[r²SCAN] melt-quenched amorphous InGaZnO4 (quench rate 3 K/ps), Ga atom (bonded to 4 O; 3.10 Å from the defect) at an O vacancy (charge 0; the missing O was bonded to 1 In, 1 Ga and 1 Zn; nearest metals In at 1.7 Å, Zn at 2.0 Å, Ga at 2.1 Å, Zn at 2.8 Å and Ga at 3.1 Å) (remark: not checked against measurements; a learned potential made the glass; it may ionize in a larger cell; with the core hole its sign may differ): initial-state Ga 1s binding-energy shift (relative to its element's mean in the defect-free film) = 0.29 eV, initial-state Ga 1s binding-energy shift (relative to the same atom without the defect) = 0.02 eV